Simulation summary

gas-phase reaction Hf(OMe)3(OEt) → HfH(OMe)3 + MeCHO
functional: ωB97M-V
remark: not checked against measurements; the saddle lies below the separated products
ΔH‡_298K for a single step: 196.4 kJ mol⁻¹
activation Gibbs energy ΔG‡ at 298 K and 1 bar for a single step: 200 kJ mol⁻¹
activation Gibbs energy ΔG‡ at 500 K and 1 bar for a single step: 199 kJ mol⁻¹
activation Gibbs energy ΔG‡ at 700 K and 1 bar for a single step: 197 kJ mol⁻¹
entropy change from reactants to transition state at 298 K and 1 bar, one step: -12 J/(mol K)

gas-phase ligand exchange Zn(CH3)2 + Zn(C2H5)2 → Zn(C2H5)(CH3) + Zn(C2H5)(CH3)
functional: r²SCAN-D4//ωB97X-D3(BJ)
remark: not checked against measurements
activation enthalpy at 298 K relative to the separated reactants on the singlet surface: 4.5 kJ mol⁻¹

gas-phase reaction Si(OiPr)4 → Si(OH)(OiPr)3 + propene
functional: ωB97M-V//PBE0-D3(BJ)
remark: not checked against measurements
ΔH‡_298K for a single step: 249.1 kJ mol⁻¹
activation Gibbs energy ΔG‡ at 298 K and 1 bar for a single step: 243 kJ mol⁻¹
activation Gibbs energy ΔG‡ at 500 K and 1 bar for a single step: 239 kJ mol⁻¹
activation Gibbs energy ΔG‡ at 700 K and 1 bar for a single step: 234 kJ mol⁻¹

the gas-phase reaction MoI4 + SiH4 → MoHI3 + SiH3I
functional: PBE0-D3(BJ)
remark: not checked against measurements; oxidative addition wasn't searched
enthalpy of activation, ΔH‡, at T = 298 K for a single step, with separated reactants as the zero of enthalpy: 71.3 kJ mol⁻¹
entropy change from separated reactants to the transition state of one step (298 K, 1 bar): -137 J/(mol K)

gas-phase reaction SiH3(NsBu2) + H2O → SiH2(NsBu2)(OH) + H2
functional: CCSD(T)//PBE0-D3(BJ)
remark: not checked against measurements; the barrier from the reactants' complex may be much higher
enthalpy of activation, ΔH‡, at T = 298 K for a single step, with separated reactants as the zero of enthalpy: 139.4 kJ mol⁻¹

gas-phase reaction V(NHMe)4 → VH(NHMe)3 + HN=CH2
functional: PBE0-D3(BJ)
remark: not checked against measurements; the saddle lies below the separated products
ΔH‡_298K for a single step: 199.5 kJ mol⁻¹
entropy change from reactants to transition state at 298 K and 1 bar, one step: 3 J/(mol K)

gas-phase reaction Bi(OiPr)3 → Bi(OH)(OiPr)2 + propene
functional: r²SCAN-D4//PBE0-D3(BJ)
remark: not checked against measurements
ΔH‡_298K for a single step: 223.0 kJ mol⁻¹

gas-phase reaction Ru(acac)3 + H2 → RuH(acac)2 + Hacac, acac: acetylacetonato
functional: ωB97M(2)//PBE0-D3(BJ)
remark: not checked against measurements; the saddle lies below the separated products; oxidative addition wasn't searched
enthalpy of activation, ΔH‡, at T = 298 K for a single step, with separated reactants as the zero of enthalpy: 115.0 kJ mol⁻¹

protonolysis reaction Ga(CH3)3(g) + N2H4(g) → Ga(NH2NH)(CH3)2(g) + CH4(g)
functional: ωB97M-V//ωB97X-D3(BJ)
remark: this method missed its lab check on activation energies
activation enthalpy at 298 K relative to the separated reactants on the singlet surface: 63.1 kJ mol⁻¹

gas-phase reaction VO(OiPr)3 → V(O)H(OiPr)2 + Me2CO
functional: CCSD(T)//PBE0-D3(BJ)
remark: not checked against measurements
ΔH‡_298K for a single step: 202.0 kJ mol⁻¹

gas-phase reaction RuCp(allyl)(CO) + H2 → RuCpH(CO) + propene
functional: PBE0-D3(BJ)
remark: not checked against measurements; oxidative addition wasn't searched
enthalpy of activation, ΔH‡, at T = 298 K for a single step, with separated reactants as the zero of enthalpy: 172.1 kJ mol⁻¹
entropy change from separated reactants to the transition state of one step (298 K, 1 bar): -101 J/(mol K)

gas-phase reaction Ga(nPr)Cl2 → GaHCl2 + propene
functional: ωB97M-V//PBE0-D3(BJ)
remark: this method missed its lab check
ΔH‡_298K for a single step: 177.5 kJ mol⁻¹
activation Gibbs energy ΔG‡ at 298 K and 1 bar for a single step: 182 kJ mol⁻¹
activation Gibbs energy ΔG‡ at 500 K and 1 bar for a single step: 185 kJ mol⁻¹
activation Gibbs energy ΔG‡ at 700 K and 1 bar for a single step: 186 kJ mol⁻¹

gas-phase reaction AlMe2(OiPr) + NH3 → AlMe2(NH2) + iPrOH
functional: CCSD(T)//PBE0-D3(BJ)
remark: not checked against measurements; the saddle lies below the separated products; the reactants first form a complex; the barrier from the reactants' complex may be much higher
enthalpy of activation, ΔH‡, at T = 298 K for a single step, with separated reactants as the zero of enthalpy: -24.5 kJ mol⁻¹

the gas-phase reaction GaI3 + NH3 → GaI2(NH2) + HI
functional: ωB97M(2)//ωB97M-V
remark: not checked against measurements; the saddle lies below the separated products; the barrier from the reactants' complex may be much higher
enthalpy of activation, ΔH‡, at T = 298 K for a single step, with separated reactants as the zero of enthalpy: 68.4 kJ mol⁻¹

gas-phase reaction MoOBr4 + NH3 → MoOBr3(NH2) + HBr
functional: CCSD(T)//ωB97M-V
remark: not checked against measurements; the barrier from the reactants' complex may be much higher
enthalpy of activation, ΔH‡, at T = 298 K for a single step, with separated reactants as the zero of enthalpy: 47.8 kJ mol⁻¹

gas-phase reaction Ti(N(CH3)2)4 + SiH(NH2)3 → TiH(N(CH3)2)3 + Si(NH2)3(N(CH3)2), second reactant: a molecular model of a hydride on nitride; surface modeled: silicon nitride
functional: ωB97M-V//ωB97X-D3(BJ)
remark: not checked against measurements
activation enthalpy at 298 K relative to the separated reactants on the singlet surface: 52.1 kJ mol⁻¹